* Si-O bond breaking by NH3(aq) in SiO2 modeled as a Si(OH)3-OSi(OH)3 cluster, explicit solvation by 3 further H2O, 1 mol dm⁻³ etchant, by an associative mechanism: ωB97M-V/SMD//B3LYP-D4 (remark: this method missed its lab check; the change with temperature is unreliable) maximum Gibbs energy rise from the reactants or any minimum to a later transition state at 80 °C 113.5 kJ/mol, log10 of the per-bond transition state theory rate in s⁻¹ at 80 °C in 1 M etchant -3.9